First-principles data

- NiAs-type PtSn, -3.6% (0001) biaxial strain: DFT-PBEsol resistivity from phonons at 300 K (in the basal plane) 9.051 μΩ cm, resistivity from phonons at 300 K (along c) 15.88 μΩ cm, electron-phonon coupling constant λ 0.468, electrons' mean free path at 300 K 10.96 nm
- MAX-phase Ti2CGa: DFT-PBEsol resistivity from phonons at 300 K (in the basal plane) 9.998 μΩ cm, resistivity from phonons at 300 K (along c) 46.33 μΩ cm, electron-phonon coupling constant λ 0.175, electrons' mean free path at 300 K 12.56 nm